Simulation summary

Task: estimate the r2SCAN result for one N atom captured by the W monovacancy in W2C (P-31m) (N coordination: 5 W + 2 C).
Answer: energy quantum of the softest of the three localised nitrogen vibrations with the host held fixed 61 meV, N vibrational energy ħω (middle of three modes, frozen host lattice) 70 meV and vibrational quantum hν of N in a rigid host (stiffest of three modes) 79 meV